{"formula": "BiO3Sc", "sg": "#62", "xc": "r2SCAN with the gap of HSE06, with independent particles", "imaginary refractive index k of the film at 365 nm": 0.00, "index of refraction of the film at 365 nm": 2.68}
{"formula": "FeCo4RuBe24Al4Si2", "sg": "P3m1", "xc": "r2SCAN with the gap of HSE06, with independent particles", "imaginary refractive index k of the film at 365 nm": 2.48, "index of refraction of the film at 365 nm": 4.11}
{"formula": "BaLa2O2", "sg": "#139", "xc": "r2SCAN, with independent particles", "imaginary refractive index k of the film at 365 nm": 0.72, "index of refraction of the film at 365 nm": 1.32}
{"formula": "half-Heusler PdSnZr", "xc": "r2SCAN with the gap of HSE06, with independent particles", "imaginary refractive index k of the film at 365 nm": 3.00, "index of refraction of the film at 365 nm": 3.29}
{"formula": "BeCuSi3", "sg": "#160", "xc": "r2SCAN, with independent particles", "imaginary refractive index k of the film at 365 nm": 2.07, "index of refraction of the film at 365 nm": 4.09}
{"formula": "Sc3Os3Ge2B", "sg": "Pnma", "xc": "r2SCAN, with independent particles", "imaginary refractive index k of the film at 365 nm": 2.33, "index of refraction of the film at 365 nm": 2.84}
{"formula": "AsBiSe3", "sg": "#62", "xc": "r2SCAN+rVV10 with the gap of HSE06, with independent particles", "imaginary refractive index k of the film at 365 nm": 3.26, "index of refraction of the film at 365 nm": 4.08}
{"formula": "Sc2GeSe", "sg": "R-3m", "xc": "r2SCAN, with independent particles", "imaginary refractive index k of the film at 365 nm": 1.91, "index of refraction of the film at 365 nm": 2.54}
{"formula": "CdCu2O4", "sg": "#13", "xc": "r2SCAN+U with the gap of HSE06, with independent particles", "imaginary refractive index k of the film at 365 nm": 1.09, "index of refraction of the film at 365 nm": 3.00}
{"formula": "CN2Re3W4", "sg": "#187", "xc": "r2SCAN, with independent particles", "imaginary refractive index k of the film at 365 nm": 2.53, "index of refraction of the film at 365 nm": 4.00}
{"formula": "AlNTi2 MAX phase", "xc": "r2SCAN, with independent particles", "imaginary refractive index k of the film at 365 nm": 2.26, "index of refraction of the film at 365 nm": 2.26}
{"formula": "antiperovskite Ca3OSn", "sg": "#221", "xc": "r2SCAN with the gap of HSE06, with independent particles", "imaginary refractive index k of the film at 365 nm": 1.69, "index of refraction of the film at 365 nm": 3.18}
{"formula": "Co2Fe19S8Sb21Sr8Ta19Zr2", "sg": "#156", "xc": "r2SCAN with the gap of HSE06, with independent particles", "imaginary refractive index k of the film at 365 nm": 2.82, "index of refraction of the film at 365 nm": 3.32}
{"formula": "Ir2Sb2ScTa", "sg": "#122", "xc": "r2SCAN with the gap of HSE06, with independent particles", "imaginary refractive index k of the film at 365 nm": 2.62, "index of refraction of the film at 365 nm": 4.84}
{"formula": "AlGeY", "sg": "#63", "xc": "r2SCAN, with independent particles", "imaginary refractive index k of the film at 365 nm": 3.10, "index of refraction of the film at 365 nm": 2.87}
{"formula": "CPaRu3", "sg": "#221", "xc": "r2SCAN+rVV10, with independent particles", "imaginary refractive index k of the film at 365 nm": 3.25, "index of refraction of the film at 365 nm": 4.21}